Calculations on polar orthorhombic (Pca21) ZrO2 with Y on 12.5% of the cation sites and Mo on 6.25% of the cation sites (stress-free, one quasi-random Zr26Y4Mo2O64 cell) with r2SCAN+rVV10 yield a cell volume normalized per cation site of 34.54 Å^3 and an average polar anion displacement relative to the fluorite structure of 0.264 Å.
With r2SCAN+rVV10, we obtain for polar orthorhombic (Pca21) Hf0.5Zr0.5O2 with Ge on 3.12% of the cation sites (stress-free, one quasi-random Zr16Hf15GeO64 cell) a cell volume normalized per cation site of 33.46 Å^3 and an average polar anion displacement relative to the fluorite structure of 0.267 Å.
With r2SCAN+rVV10, we obtain for wurtzite-type AlN with scandium on 16.7% of the cation sites, segregated to every second (0001) plane (mechanically free, Al40Sc8N48 cell, lowest of the unconstrained pathways found for reversing the polarization of 48 formula units) a volume per cation site at the transition state of 22.33 Å^3, a c/a ratio at the saddle point of 1.595 and a calculated bandgap energy (at the transition state) of 3.66 eV.
Calculations on polar orthorhombic (Pca21) ZrO2 with Sb on 18.8% of the cation sites and compensating vacancies on 4.69% of the O sites (stress-free, one quasi-random Zr26Sb6O61 cell, uniform polarization reversal with oxygen crossing the cation planes, through Pbcm) with r2SCAN+rVV10 yield a volume per cation site at the transition state of 34.13 Å^3 and a calculated bandgap energy (at the transition state) of 2.45 eV.
Calculations on planar-constrained hexagonal h-GaN with 16.7% of the cations replaced by Sc (0% biaxial strain relative to the wurtzite phase's (0001) plane, one Ga40Sc8N48 SQS cell) with r2SCAN+rVV10 yield a cell volume normalized per cation site of 22.43 Å^3, a c/a ratio of 1.530 and an average biaxial film stress σf (compressive negative) of -19.9 GPa.
Calculations on Si-doped polar orthorhombic ZrO2 (Pca2₁) with Si on 6.25% of cation sites ((111) growth plane, -1% biaxial strain, disorder represented by a single quasi-random Zr30Si2O64 supercell) with r2SCAN+rVV10 yield a cell volume normalized per cation site of 33.48 Å^3, an average polar anion displacement relative to the fluorite structure of 0.220 Å and an average biaxial film stress σf (compressive negative) of -3.9 GPa.
Calculations on zinc blende Al0.75Sc0.25N co-doped with 2.08% Ca and 2.08% Zr on the cation sites (stress-free, Al34Sc12ZrCaN48 SQS supercell, one configuration) with r2SCAN+rVV10 yield a cell volume normalized per cation site of 23.10 Å^3.
Calculations on t-ZrO2:Al (P42/nmc) with 6.25% Al on the cation sublattice and 1.56% charge-compensating V_O on the O sublattice (polar-phase (111) in-plane lattice, ε∥ = +2%, this phase in its lowest-energy epitaxial orientation, single quasirandom Zr30Al2O63 supercell) with r2SCAN+rVV10 (remark: the tetragonal cell is distorted, and is tetragonal only on average) yield a cell volume normalized per cation site of 33.94 Å^3 and an average biaxial film stress σf (compressive negative) of 2.6 GPa.
With r2SCAN+rVV10, we obtain for HfO2 (polar orthorhombic, No. 29) doped with Y and Nb on 6.25% and 6.25% of the cation sites respectively ((001) growth plane, -2% biaxial strain, disorder represented by a single quasi-random Hf28Y2Nb2O64 supercell) a cell volume normalized per cation site of 32.43 Å^3, an average polar anion displacement relative to the fluorite structure of 0.299 Å and an average biaxial film stress σf (compressive negative) of -10.2 GPa.
Calculations on non-polar orthorhombic (Pbcn) HfO2 with Y on 3.12% of the cation sites, Sc on 3.12% of the cation sites and compensating vacancies on 1.56% of the O sites (stress-free, one quasi-random Hf30YScO63 cell) with r2SCAN+rVV10 yield a cell volume normalized per cation site of 36.33 Å^3.
With r2SCAN+rVV10, we obtain for polar orthorhombic ZrO2 (space group Pca2₁) (+1% biaxial strain in the (111) plane of the film) a cell volume normalized per cation site of 34.29 Å^3, an average polar anion displacement relative to the fluorite structure of 0.278 Å and an average biaxial film stress σf (compressive negative) of 3.4 GPa.
Calculations on Si-doped polar orthorhombic Hf0.5Zr0.5O2 (Pca2₁) with Si on 6.25% of cation sites (zero stress, single Hf15Zr15Si2O64 SQS, homogeneous polarization switching via the tetragonal phase) with r2SCAN+rVV10 (remark: the tetragonal structure is distorted) yield a volume per cation site at the transition state of 33.60 Å^3 and a calculated bandgap energy (at the transition state) of 4.61 eV.
With r2SCAN+rVV10, we obtain for layered hexagonal (held flat) AlN with Mg on 12.5% of the cation sites and Mo on 4.17% of the cation sites (stress-free, one quasi-random Al40Mg6Mo2N48 cell) a cell volume normalized per cation site of 20.12 Å^3 and a c/a ratio of 1.262.
Calculations on Ti-doped polar orthorhombic ZrO2 (Pca2₁) with Ti on 6.25% of cation sites ((111) growth plane, -3% biaxial strain, disorder represented by a single quasi-random Zr30Ti2O64 supercell) with r2SCAN+rVV10 yield a cell volume normalized per cation site of 32.39 Å^3, an average polar anion displacement relative to the fluorite structure of 0.316 Å and an average biaxial film stress σf (compressive negative) of -12.9 GPa.
With r2SCAN+rVV10, we obtain for wurtzite Ga0.75Sc0.25N with B on 16.7% of the cation sites (stress-free, one quasi-random Ga28Sc12B8N48 cell) a cell volume normalized per cation site of 22.00 Å^3, a c/a ratio of 1.586 and an internal parameter u averaged over the cell of 0.3885.
Calculations on polar orthorhombic (Pca21) ZrO2 with Sr on 3.12% of the cation sites and compensating vacancies on 1.56% of the O sites ((001) film at +3% biaxial strain, one quasi-random Zr31SrO63 cell) with r2SCAN+rVV10 yield a cell volume normalized per cation site of 35.65 Å^3, an average polar anion displacement relative to the fluorite structure of 0.232 Å and an average biaxial film stress σf (compressive negative) of 10.2 GPa.
Calculations on Gd-doped polar orthorhombic Hf0.5Zr0.5O2 (Pca2₁) with Gd on 6.25% of cation sites and charge-compensating vacancies on 1.56% of O sites ((111) epitaxial film, biaxial strain of 0%, alloy modelled by one Hf15Zr15Gd2O63 SQS, spatially uniform switching by oxygen transit through the metal planes, via Pbcm) with r2SCAN+rVV10 (remark: 4f levels left out) yield a volume per cation site at the transition state of 33.43 Å^3 and a calculated bandgap energy (at the transition state) of 3.91 eV.
Calculations on Ba-doped polar orthorhombic HfO2 (Pca2₁) with Ba on 3.12% of cation sites and charge-compensating vacancies on 1.56% of O sites ((001) epitaxial film, biaxial strain of -3%, alloy modelled by one Hf31BaO63 SQS, spatially uniform switching by oxygen transit through the metal planes, via Pbcm) with r2SCAN+rVV10 yield a volume per cation site at the transition state of 32.13 Å^3 and a calculated bandgap energy (at the transition state) of 4.13 eV.
With r2SCAN+rVV10, we obtain for planar-constrained hexagonal h-Al0.75Sc0.25N with 16.7% of the cations replaced by La (-2% biaxial strain relative to the wurtzite phase's (0001) plane, one Al28Sc12La8N48 SQS cell) a cell volume normalized per cation site of 25.50 Å^3, a c/a ratio of 1.644 and an average biaxial film stress σf (compressive negative) of -10.4 GPa.
Calculations on Gd-doped polar orthorhombic ZrO2 (Pca2₁) with Gd on 6.25% of cation sites and charge-compensating vacancies on 1.56% of O sites ((001) film, in-plane biaxial strain -3%, a single quasi-random Zr30Gd2O63 configuration, best (lowest) unconstrained path found for reversing P in 32 f.u.) with r2SCAN+rVV10 (remark: 4f levels left out) yield a volume per cation site at the transition state of 33.01 Å^3 and a calculated bandgap energy (at the transition state) of 4.20 eV.
Calculations on w-GaN:Y with Y at 16.7% of cation sites ((0001) growth plane, +1% biaxial strain, disorder represented by a single quasi-random Ga40Y8N48 supercell) with r2SCAN+rVV10 yield a cell volume normalized per cation site of 24.80 Å^3, a c/a ratio of 1.569, an internal parameter u averaged over the cell of 0.3859 and an average biaxial film stress σf (compressive negative) of 3.2 GPa.
Calculations on Mg-doped polar orthorhombic ZrO2 (Pca2₁) with Mg on 3.12% of cation sites and charge-compensating vacancies on 1.56% of O sites ((001) growth plane, +3% biaxial strain, disorder represented by a single quasi-random Zr31MgO63 supercell) with r2SCAN+rVV10 yield a cell volume normalized per cation site of 35.39 Å^3, an average polar anion displacement relative to the fluorite structure of 0.225 Å and an average biaxial film stress σf (compressive negative) of 10.4 GPa.
Calculations on wurtzite GaN with Sc on 4.17% of the cation sites (stress-free, one quasi-random Ga46Sc2N48 cell) with r2SCAN+rVV10 yield a cell volume normalized per cation site of 22.85 Å^3, a c/a ratio of 1.625 and an internal parameter u averaged over the cell of 0.3774.
Calculations on wurtzite Al0.67Sc0.33N with Y on 8.33% of the cation sites ((0001) film at +2% biaxial strain, one quasi-random Al28Sc16Y4N48 cell, uniform polarization reversal through the layered hexagonal structure) with r2SCAN+rVV10 yield a volume per cation site at the transition state of 22.34 Å^3, a c/a ratio at the saddle point of 1.321 and a calculated bandgap energy (at the transition state) of 1.48 eV.
With r2SCAN+rVV10, we obtain for yttrium- and scandium-doped Pca2_1 HfO2 with the two dopants on 6.25% and 6.25% of the cation sites respectively and 3.12% of the O sites vacant for charge compensation (fully relaxed, one Hf28Y2Sc2O62 SQS, lowest unconstrained polarization switching pathway found for 32 f.u.) a volume per cation site at the transition state of 33.21 Å^3 and a calculated bandgap energy (at the transition state) of 4.62 eV.
With r2SCAN+rVV10, we obtain for Ba-doped polar orthorhombic ZrO2 (Pca2₁) with Ba on 3.12% of cation sites and charge-compensating vacancies on 1.56% of O sites (polar-phase (001) in-plane lattice, ε∥ = -2%, this phase in its lowest-energy epitaxial orientation, single quasirandom Zr31BaO63 supercell) a cell volume normalized per cation site of 34.15 Å^3 and an average biaxial film stress σf (compressive negative) of -0.7 GPa.
Calculations on w-Ga0.75Sc0.25N:Al with Al at 8.33% of cation sites (stress-free, Ga32Sc12Al4N48 SQS supercell, one configuration) with r2SCAN+rVV10 yield a cell volume normalized per cation site of 23.83 Å^3, a c/a ratio of 1.585 and an internal parameter u averaged over the cell of 0.3844.
With r2SCAN+rVV10, we obtain for Cr-doped polar orthorhombic Hf0.5Zr0.5O2 (Pca2₁) with Cr on 6.25% of cation sites and charge-compensating vacancies on 1.56% of O sites (zero external stress, single Hf15Zr15Cr2O63 SQS cell, concerted ferroelectric switching by O migration across the cation layers via Pbcm) a volume per cation site at the transition state of 32.29 Å^3 and a calculated bandgap energy (at the transition state) of 1.72 eV.
With r2SCAN+rVV10, we obtain for cubic rocksalt (B1) GaN with calcium and silicon substituting 8.33% and 8.33% of the cations, respectively (stress-free, Ga40Ca4Si4N48 SQS supercell, one configuration) a cell volume normalized per cation site of 19.35 Å^3.
With r2SCAN+rVV10, we obtain for Si-doped tetragonal Hf0.5Zr0.5O2 (P42/nmc) with 6.25% of the cation sites substituted (polar-phase (001) in-plane lattice, ε∥ = +1%, this phase in its lowest-energy epitaxial orientation, single quasirandom Hf15Zr15Si2O64 supercell) (remark: the tetragonal cell is distorted, and is tetragonal only on average) a cell volume normalized per cation site of 33.92 Å^3 and an average biaxial film stress σf (compressive negative) of 3.8 GPa.
Calculations on Ca-doped polar orthorhombic ZrO2 (Pca2₁) with Ca on 3.12% of cation sites and charge-compensating vacancies on 1.56% of O sites ((111) growth plane, -1% biaxial strain, disorder represented by a single quasi-random Zr31CaO63 supercell) with r2SCAN+rVV10 yield a cell volume normalized per cation site of 33.70 Å^3, an average polar anion displacement relative to the fluorite structure of 0.282 Å and an average biaxial film stress σf (compressive negative) of -3.6 GPa.
Calculations on Zn-doped wurtzite AlN with 6.25% cation substitution and compensating N vacancies on 2.08% of N sites (σ = 0, Al45Zn3N47 SQS (one configuration), homogeneous P reversal, wurtzite → h-BN-like → inverted wurtzite) with r2SCAN+rVV10 yield a volume per cation site at the transition state of 19.88 Å^3, a c/a ratio at the saddle point of 1.304 and a calculated bandgap energy (at the transition state) of 1.32 eV.